Compound, Space group, Case, Theory, Remark, Result
RhNi5In3Sn3, Pmm2, "neutral Sn vacancy (next to 3 In, 4 Ni and 2 Rh), 24-atom cell, from the pure elements", SevenNet-l3i5 (machine-learned potential), -, formation energy 1.86 eV
monoclinic Hg1 Po1 Se2, C2/m, "atomically thin sheet, 1 layer thick", r2SCAN+D3(BJ), -, cleavage energy 0.49 J/m²
TiSn3S2Se6, -, "Te substituting for S (next to 2 Sn and 1 Ti) in a sheet, 25% Te", r2SCAN meta-GGA, doubtful, electron affinity 5.73 eV
tetragonal C2 Hf1 N1 Ti2, I4mm, "(110) face, 8.8 Å slab", HSE06 hybrid DFT, -, density of states within about 0.2 eV of the Fermi level 0.179 states/eV per atom
BaSrSn2Se4, P2/m, -, DFT (PBEsol), -, lattice constant a 7.577 Å; lattice constant b 4.370 Å; lattice constant c 7.610 Å
monoclinic As1 In4 P2 Sb1, Cm, "selenium substitutional on arsenic (site 2 of 2), site fraction 1/4", HSE06 hybrid DFT, -, calculated gap between filled and empty levels 0.000 eV
tetragonal Co1 Cu1 Mo2 Ni4, P4/mmm, -, r2SCAN meta-GGA, -, magnetic moment 0.53 μB per atom
tetragonal Na2 O4 P1 Tl1, I-42m, "(100) face, 14.1 Å slab", r2SCAN+D3(BJ), -, electron affinity 3.21 eV
orthorhombic Ca3 Sn5, Cmcm, -, DFT (PBEsol), -, transverse speed of sound in a polycrystal 1.932 km/s; elastic Debye temperature 213.4 K
trigonal Al1 O3 Sn1, P-31m, "(10-11) face, 10.8 Å slab", PET-OMAD-S (machine-learned potential), -, surface energy 1.41 J/m²
tetragonal Fe1 La1 Si3, I4mm, "(100) face, 8.3 Å slab", DFT-LDA, -, density of states within about 0.2 eV of the Fermi level 0.657 states/eV per atom
rhombohedral Ir1 Mg4 Rh3, R-3m, "neutral iridium vacancy defect, pure-element reservoirs, 32-atom supercell", HSE06 hybrid DFT, doubtful: it includes the strain energy of another functional's geometry, formation energy 0.91 eV
Mg4Ga2N, I41/amd, -, HSE06 hybrid DFT, -, calculated band gap 0.00 eV
BaSb2B2O7, R32, -, r2SCAN+D3(BJ), -, calculated widest gap near the Fermi level 2.917 eV; calculated gap between filled and empty levels 2.917 eV
ZrTaSn2Se8, P2/m, "sheet, 1 layer", r2SCAN meta-GGA, doubtful: it includes the strain energy of another functional's geometry, formation energy -0.78 eV per atom
monoclinic Mo3 Ti1, P2₁/m, -, HSE06 hybrid DFT, -, calculated band gap 0.00 eV
monoclinic As5 Bi3 Te6, Pm, -, SG4, -, formation energy -0.03 eV per atom
hexagonal Al1 Au1 Ti1, P-6m2, "(11-20) face, 6.5 Å slab", EAM (force field), -, surface energy 0.98 J/m²
monoclinic Ge1 Sb2 Se1 Te3, Pm, -, MACE-MPA-0 (machine-learned potential), doubtful: it includes the strain energy of another functional's geometry, formation energy -0.16 eV per atom
hexagonal Co1 Cu2, P-6m2, "(11-20) face, 4.9 Å slab", r2SCAN meta-GGA, -, mean distance to the nearest neighbour 2.385 Å; distance between the film's outermost nuclei 3.626 Å; shortest distance between two atoms 2.329 Å
Zr3Au2In, P4/mmm, -, r2SCAN+SOC, -, density of states within about 0.4 eV of the Fermi level 0.853 states/eV per atom
trigonal Al1 Ba3 Fe2 O9, P-3m1, -, HSE06 hybrid DFT, -, density of states within about 0.4 eV of the Fermi level 0.160 states/eV per atom; spin polarisation near the Fermi level 73.35 %; largest spin moment on one atom 3.490 μB
orthorhombic CsBr₃ (cesium tribromide), Pnma, "(010) face, 16.4 Å slab", TASK, -, ionization energy 6.31 eV
rhombohedral Cd1 Hg1 S1 Te1, R3m, "neutral tellurium vacancy defect, pure-element reservoirs, 28-atom supercell", DFT (PBEsol), -, formation energy 1.48 eV